Crystal, Case, Method, Remark, (0/-1) charge transition level above the a-Si3N4 VBM [eV]
Si dangling bond (backed by three N) with added O near the interface of SiO2 on Si3N4, "in the amorphous Si3N4, 2.0 Å away from interface 1", HSE, one site in one model; a lower structure may be missing; the defect moves or rebonds away from this site; this method missed its lab check, 1.05